DFT results

Crystal  Symmetry  System  Functional  Remark  Result  experiment
hexagonal Bi2PdY6  P-62m, #189  (10-10) surface, 14.5 Å thick film  HSE12s  -  DOS near EF (about ±0.2 eV) 0.933 states/eV per atom  -
rhombohedral LaCaPTe  R3m, #160  -  DFT-PBEsol  -  calculated band-gap energy 0.7 eV  -
tetragonal Ga2Y2Mg  P4/mbm, #127  (100) surface, 3.7 Å thick film  hybrid DFT (HSE06)  -  DOS near EF (about ±0.2 eV) 0.863 states/eV per atom  -
monoclinic Co4FeGe  C2/m, #12  (100) surface, 14.9 Å thick film  DFT (r2SCAN)  doubtful: it includes the strain energy of another functional's geometry  specific surface energy 2.4 J/m^2  -
orthorhombic NbLaMg2N4  Pmn2_1, #31  cerium at the lanthanum position, 1/4 substitution  SevenNet-l3i5 (machine-learned potential)  -  energy of substitution -0.2 eV  -
hexagonal GaInO3  P6_3/mmc, #194  lead at the indium position, 16.7% Pb doping  DFT-PBEsol  -  calculated largest eigenvalue gap in the neighborhood of the Fermi level 0.832 eV; calculated HOMO-LUMO gap 0.000 eV  undoped GaInO3 (β-Ga2O3 type, C2/m): band gap = 3.3 eV (approximate)
rhombohedral ReIn6O12  R-3, #148  neutral oxygen vacancy defect (4-fold site), 38-atom simulation cell  hybrid DFT (HSE06)  doubtful  calculated largest eigenvalue gap in the neighborhood of the Fermi level 1.579 eV  -
tetragonal Ag3IrY4  P4/mmm, #123  (110) surface, 9.9 Å thick film  vdW-DF-C09  -  work function φ 2.8 eV  -
monoclinic Ag3Au  C2/m, #12  (010) surface, 4.3 Å thick film  r2SCAN+D3(BJ)  doubtful  work function φ 4.5 eV  -
HfTi2VO8  Immm  -  DFT-PBEsol  -  bulk elastic modulus 228 GPa  -
HT-TiPtGe  Pnma  (001) surface, 15.0 Å film  r2SCAN+SOC  -  DOS near EF (about ±0.2 eV) 0.488 states/eV per atom  -
orthorhombic Pd6TiHf2Mg3  Cmmm, #65  -  HSE12  -  DOS near EF (about ±0.4 eV) 0.431 states/eV per atom  -